Computed values

When one Kr atom on free-standing monolayer h-BN with a six-atom hole (one ring) whose 6 rim atoms each carry one H is calculated with rev-vdW-DF2 on r2SCAN+rVV10 geometries (remark: r2SCAN+rVV10 missed its lab check on the few such cases measured; partly strain, at r2SCAN+rVV10's lattice constant), the saddle-point energy for passage through the sheet, referenced to the gas phase is 1.97 eV and the activation energy for permeation from the physisorbed state is 2.09 eV. When an isolated slab with 8 metal-atom layers built from bulk ferroelectric Pca21 ZrO$_{2}$ in the (011) orientation (polar axis c, at -3% biaxial strain, with 1 × (OH⁻ added on the positive face and H⁺ added on the negative face) per 36 Å² cell) is calculated with r2SCAN+rVV10 (remark: not checked against measurements), the ΔE$_{bulk}$ of the parent crystal at the same strain vs. the strain-free m-phase (P21/c) is 107.6 meV per cation. We ran HSE06-D3//r2SCAN+rVV10 on AsH$_{3}$ adsorbed on dehydrated a-SiO$_{2}$ with strained, exposed Si sites and a free OH density of 1.4 nm⁻² (coverage 0.69 per nm², intact) (remark: the same calculation in r2SCAN+rVV10 missed its lab check; one small patch, and a learned potential made the glass; the surface is metastable, as it has a lower form) and found that its electronic adsorption energy ΔE$_{ads}$, exothermic negative is -0.50 eV. When an O atom (bonded to 2 Al at 1.79 to 1.86 Å and 1 Zr at 2.06 Å; 2.9 Å from the defect's centre; 1.0 Å into the amorphous Al2O3 from the interface) at interstitial H (charge +1; at the interface) in a stack of a-ZrO$_{2}$/a-Al$_{2}$O$_{3}$ stack is calculated with HSE06 ΔSCF (remark: atoms' shifts narrowly missed their lab check; one small model of the interface; includes this model's interface dipole), the core-level shift (CLS) of O 1s from its mean binding energy inside the pristine (defect-free) amorphous ZrO$_{2}$ is 1.07 eV. We ran LDA on ZrO$_{2}$:Ba (Pca2₁, 3.12% cation-site substitution, 1.56% of O sites vacant for charge balance) ((001) film at +3% biaxial strain, one quasi-random Zr31BaO63 cell, single domain, axis 1 the long one and 3 along the polarization as counted from fluorite) (remark: not checked against measurements) and found that its e33 piezoelectric coefficient is -2.53 C/m², its e31 piezoelectric coefficient is -3.05 C/m², its e32 piezoelectric coefficient is -2.45 C/m², its e15 piezoelectric coefficient is -0.64 C/m² and its e24 piezoelectric coefficient is 0.43 C/m². We ran LAK on r2SCAN geometries on an In atom (neighbours O at 2.05, 2.14, 2.17, 2.23 and 2.42 Å; H at 2.12 Å; nearest metal Zn at 3.03 Å; 2.12 Å from the defect) at an O vacancy holding two H (charge +1; as two H on metals; the missing O was bonded to 2 In and 1 Zn; nearest metals Zn at 1.8 Å, In at 2.1 Å, In at 2.2 Å, In at 3.2 Å and In at 3.4 Å) in amorphous indium zinc oxide with an atomic In:Zn ratio of 1:1 (remark: a learned potential made the glass; the structure isn't a minimum in HSE06; this form is never the stable one in HSE06) and found that its s-orbital spin population in the atom's PAW sphere is -0.002 electrons, its p-projected spin density integrated over the atomic PAW sphere is -0.001 electrons and its n$_{d}$↑ − n$_{d}$↓ in the atom's PAW sphere is 0.002 electrons. When the reaction O2* → 2 O* on Si-terminated MnP-type RhSi(011) (axes b < a < c) is calculated with RPBE//rev-vdW-DF2 (remark: it probably has a faster way to split), the forward barrier E$_{a}$,fwd, referenced to the adsorbed reactant is 0.00 eV and the transition-state energy relative to the gas-phase reactant is -1.65 eV. When Au cluster with 6 atoms on Ir(111) (lowest form found, unreacted with the surface) is calculated with r2SCAN+rVV10 (remark: this method missed its lab check; a larger cell may hold a lower, longer shape), the per-atom dissociation energy of the supported cluster into isolated adatoms is 0.26 eV, the reaction energy for cluster(N) → cluster(N−1) + isolated adatom, all adsorbed is 0.43 eV, the energy per atom relative to the bulk metal is 0.11 eV, the energy released per atom on forming the adsorbed cluster from free gas-phase atoms (positive if exothermic) is 3.70 eV, the fragmentation energy into adsorbed clusters of 4 and 2 atoms is 0.64 eV and the fragmentation energy into adsorbed clusters of 3 and 3 atoms is 0.70 eV. When a vacant O site near the interface of amorphous Al$_{2}$O$_{3}$ on bixbyite-phase In$_{2}$O$_{3}$(001) (7.3 Å into the bixbyite In2O3 from interface 1, at a site bonded to 4 In) is calculated with HISS (remark: one site in one model; the same calculation in HSE06 missed its lab check), the +1/0 ionization level above the VBM of bixbyite In$_{2}$O$_{3}$ is 3.38 eV. When the Mn-decorated Σ9 (114)[1$\bar{1}$0] symmetric tilt grain boundary in fcc Cu (substituting for Cu, 3.69 solute atoms per nm²) is calculated with PBEsol (remark: a lower structure may exist), the μ(Mn solute) is 3.46 μB. We ran ωB97M-V//ωB97X-D3(BJ) on the gas-phase dissociation GeMe2(iPr) → GeMe(iPr) + CH3 (remark: not checked against measurements) and found that its BDE(0 K) is 2.06 eV. We ran rev-vdW-DF2 on CHOH/Ni(111) (remark: this method missed its lab check) and found that its E$_{form}$ (ref. CH$_{4}$(g), H$_{2}$O(g), H$_{2}$(g)) is 1.41 eV. When rutile TiO$_{2}$ ((101) film clamped to the lattice of RhO2, space group P21/c, the ideal rutile cell's axes) is calculated with PBEsol (remark: not checked against measurements), the lattice constant a is 4.610 angstrom, the lattice constant b is 4.467 angstrom, the cell length c is 2.951 angstrom, the volume per formula unit is 30.39 Å^3 and the maximum deviation from 90° of the angles between lattice vectors is 1.1 deg. We ran transition-state theory on r2SCAN+rVV10 on the reaction acetone → acetone* (bound by its C and its O) on a-Al$_{2}$O$_{3}$ (7.2 OH/nm²) (1.11 nm² cell, gas at 10 Pa) (remark: this method missed its lab check on sticking probabilities; a lower path may exist; one patch of a glass that a learned potential made; the slab has a lower form) and found that its base-10 logarithm of the reverse rate coefficient in s⁻¹ at 250 °C is 6.7. When an F atom (bonded to W; F-W 1.84 Å; one of 2 alike) of intact adsorbed WF6 on hydroxylated m-HfO$_{2}$($\bar{1}$11) with terminal and bridging OH coverages of 2.3 and 2.3 nm⁻² (coverage 0.76 per nm²) is calculated with r2SCAN+rVV10, the vertical position with respect to the top non-H surface atom prior to adsorption is 2.1 angstrom. We ran r2SCAN + T-matrix and Boltzmann transport on a Hf atom occupying an In lattice site in zinc indium gallium oxide (ZnInGaO$_{4}$) (space group No. 160) (ordered model, charge +1, no free-carrier scattering, 1e20 defects/cm³) (remark: this method missed its lab check on dopants that give free carriers; the defect's scattering is probably a little low; the real, disordered material conducts heat much less well) and found that its defect contribution to the mean phonon scattering rate at 0.5 THz is 0.0083 ns⁻¹, its defect contribution to the mean phonon scattering rate at 1 THz is 0.20 ns⁻¹, its defect contribution to the mean phonon scattering rate at 1.5 THz is 3.2 ns⁻¹, its defect contribution to the mean phonon scattering rate at 2 THz is 1.9 ns⁻¹, its defect contribution to the mean phonon scattering rate at 3 THz is 42 ns⁻¹ and its defect contribution to the mean phonon scattering rate at 4 THz is 49 ns⁻¹. When an O atom (bonded to 3 In; 2.99 Å from the defect) at an O vacancy (charge +2; the missing O was bonded to 4 In; nearest metals In at 2.1 Å, In at 2.2 Å, In at 2.6 Å, In at 2.9 Å and In at 3.5 Å) in amorphous indium gallium zinc oxide with an atomic ratio of In:Ga:Zn = 2:1:1 is calculated with HSE06 on r2SCAN geometries (remark: such values missed their lab check; a learned potential made the glass), the ¹⁷O NMR quadrupolar coupling parameter C_Q is 5.09 MHz. When inward diffusion of N at the Al-terminated θ-CuAl2(001) surface (1.4 N atoms/nm², from its most stable site up to 2.15 Å deep to that 2.15 to 5 Å deep) is calculated with BEEF-vdW on rescaled rev-vdW-DF2 geometries (remark: not checked against measurements), the overall activation barrier E$_{a}$ (not ZPE-corrected) is 0.78 eV. When a single gas-phase pair of neutral K and Nb atoms (lowest electronic state found, relative to the separate atoms) is calculated with scalar-relativistic PBE0 (remark: not checked against measurements), the pair potential V(r) at r = 2 Å is 2.441 eV, the pair potential V(r) at r = 2.2 Å is 1.031 eV, the pair potential V(r) at r = 2.4 Å is 0.260 eV and the pair potential V(r) at r = 2.6 Å is -0.139 eV. We ran r2SCAN on the complex formed by a Sn atom occupying a Ga lattice site and a C atom occupying an O lattice site in monoclinic Ga$_{2}$O$_{3}$ (charge +1, at a 3-fold site of O and a 6-fold site of Ga, Cs symmetry, atom: the defect's C, with 1 O, 2 Ga and 1 Sn as neighbours) and found that its Einstein wavenumber ν̃_E in the stiffest direction with the remaining atoms held fixed is 809 cm⁻¹, its Einstein wavenumber along the intermediate principal axis (all other atoms fixed) is 759 cm⁻¹ and its single-atom vibrational frequency in the softest direction with all other atoms frozen is 614 cm⁻¹. When Ta at the Σ5 (210)[001] symmetric tilt grain boundary in bcc Mo (one solute atom per 0.89 nm²) is calculated with r2SCAN (remark: this method missed its lab check), the min E$_{seg}$ vs. substitutional solute in bulk Mo (E$_{seg}$ < 0: segregation favored) is -0.13 eV. When the mean line of the regular O atoms inside the ZnO in a stack of a-Al$_{2}$O$_{3}$ on ZnO(11$\bar{2}$0) is calculated with PBEsol ΔSCF on HSE06 geometries (remark: one small model of the interface), the O 1s BE referenced to the ZnO VBM (calibrated to a single experimental peak) is 529.46 eV. When the reaction Al(Me2amd)2* + F* → Al vacancy + AlF(Me2amd)2(g) (Me2amd = N,N'-dimethylacetamidinate) at a top Al atom (originally bonded to 5 F) on AlF$_{3}$ (amorphous) (1.39 nm² cell) is calculated with RPBE//r2SCAN+rVV10 (remark: not checked against measurements; one site of one small amorphous model), the desorption energy of the etching product is 1.33 eV. We ran r2SCAN-D4//ωB97X-D3(BJ) on the gas-phase dissociative ionization e⁻ + ICN → CN + I⁺ + 2 e⁻ (parent molecule: cyanogen iodide) and found that its thermodynamic threshold energy at 0 K is 13.71 eV. We ran optB88-vdW//rev-vdW-DF2 on SiIN(CH3)2 adsorbed on Si-terminated tetragonal WSi2(112) (remark: the same calculation in rev-vdW-DF2 missed its lab check; some starts fell apart, so it may be short-lived) and found that its formation energy relative to CH$_{4}$(g), NH$_{3}$(g), SiH$_{4}$(g), HI(g) and H$_{2}$(g) is -0.63 eV. When the reaction O-H* + Hf(MeCp)2Me(OMe) → O-Hf(MeCp)2(OMe)* + CH4 (Hf(MeCp)2Me(OMe) = methoxo(methyl)bis(methylcyclopentadienyl)hafnium) on β-Si3N4(0001) with 6.0 OH and 6.0 NH per nm² (1.50 nm² cell, gas at 10 Pa) is calculated with transition-state theory on rev-vdW-DF2//r2SCAN+rVV10 (remark: this method missed its lab check on sticking probabilities; a lower path may exist; the slab has a lower form; with estimated vibrations), the Arrhenius parameter E$_{a}$ for the rate constant from the adsorbed state at 250 °C is 0.74 eV, the base-10 logarithm of the unimolecular rate constant from the adsorbed state in s⁻¹ at 250 °C is 7.0, the base-10 logarithm of the reverse rate coefficient in s⁻¹ at 250 °C is -7.9 and the log10 of the probability of reaction per gas-surface collision at 250 °C is -4.2. When a single gas-phase pair of neutral Ti and Au atoms (lowest electronic state found, relative to the separate atoms) is calculated with scalar-relativistic CCSD(T) (remark: not checked against measurements), the pair potential V(r) at r = 1 Å is 157.2 eV, the pair potential V(r) at r = 1.1 Å is 98.98 eV, the pair potential V(r) at r = 1.2 Å is 62.84 eV, the pair potential V(r) at r = 1.3 Å is 40.18 eV, the pair potential V(r) at r = 1.4 Å is 25.53 eV and the pair potential V(r) at r = 1.5 Å is 16.12 eV. We ran HSE06 on r2SCAN geometries on an In atom (bonded to 6 O; 2.65 Å from the defect) at interstitial H (charge -1; as a hydroxyl; nearest metals In at 2.3 Å, In at 2.5 Å, Zn at 2.5 Å, In at 2.6 Å and In at 2.8 Å) in amorphous In-Ga-Zn oxide (In:Ga:Zn = 4:2:3) (remark: such values missed their lab check, which had only other elements; a learned potential made the glass; metals trap two of the electrons, and in HSE06 such forms are almost never as stable as charge +1) and found that its ¹¹⁵In nuclear quadrupole coupling constant (C_Q) is -173 MHz. We ran CCSD(T)//ωB97X-D3(BJ) on gaseous GaMe2(SiH3) (name: dimethyl(silyl)gallium) (remark: not checked against measurements) and found that its ionization energy without geometry relaxation is 9.17 eV, its IP_ad is 8.26 eV, its electron affinity E(optimized neutral) − E(optimized anion) is 0.41 eV and its vertical electron detachment energy of the anion is 1.11 eV. When the gas-phase dissociative electron attachment e⁻ + InMe2(SiCl3) → InMe2⁻ + SiCl3 is calculated with B2GP-PLYP-D3(BJ)//ωB97X-D3(BJ) (remark: not checked against measurements), the thermodynamic threshold energy at 0 K is 1.61 eV. When thermal ALD of PtSi on Si-terminated PtSi(011) (axes b < a < c) from Pt(CH3)3Cp, then SiH4 (doses: 10 Pa for 2 s then 100 Pa for 10 s, with 5 s purges) is calculated with a mean-field microkinetic model on optB88-vdW//rev-vdW-DF2 (worse than guessing on published processes) (remark: this model missed its lab check; the model has no sink for the precursor's carbon, so any that stays limits growth; saturation is unsure, as dense layers rebuild the surface; no growth of PtSi, with solid SiC favoured; that may be false, as this functional puts deposition too far uphill), the net growth per cycle (GPC) of Pt at 100 °C is 0.00 atoms/nm², the net growth per cycle (GPC) of Si at 100 °C is 0.00 atoms/nm², the net growth per cycle (GPC) of Pt at 200 °C is 0.00 atoms/nm² and the net growth per cycle (GPC) of Si at 200 °C is 0.00 atoms/nm². When the reaction C=C + H2O → C(OH)-CH of one molecule with one C=C bond in hydrogenated amorphous carbon with 36 atomic percent hydrogen (simulated as C$_{96}$H$_{54}$) (at one 1.34 Å bond picked as typical, with the attacked C bonded to 1 H and 2 C, and the double bond's other C to 1 H and 2 C at angles of 119° and 121° to the bond) is calculated with r2SCAN+rVV10 (remark: this method missed its lab check on reaction energies; the glass is a bond-switching model), the energy change on reaction, starting from the free gas and the gas-free glass (negative when favoured) is 0.32 eV.